DFT results

Ge1 Mg1 O6 Y2 [R-3]; PBEsol; ΔEf: -2.92 eV/atom
Hf3ZrS2Se6 [Pm], sheet, 1 layer; PET-MAD-S 1.6+D3(BJ) (machine-learned potential); ΔEf: -1.56 eV/atom
Nb1 Pt2 S2 Se1 Te3 [Cm]; HSE06 (remark: doubtful: it includes the strain energy of another functional's geometry); ΔEf: -0.46 eV/atom
Co5 Rh1 Ru2 [P3m1]; PET-OMat-S (machine-learned potential); ΔEf: 0.11 eV/atom
AgIBr2 [C2/m]; SevenNet-0+D3(BJ) (machine-learned potential) (remark: doubtful: it relaxed to a cell whose proportions differ from the given one's by over 8%); ΔEf: -0.48 eV/atom
Cu3 Si1 Ti2 [P63/mmc]; PBEsol; ΔEf: -0.35 eV/atom
Al1 Ru4 Ti3 [I4/mmm]; PET-OMAD-S (machine-learned potential); ΔEf: -0.78 eV/atom
C1 Hf2 Sb1 [R-3m]; PET-MAD-S 1.6 (machine-learned potential); ΔEf: -0.87 eV/atom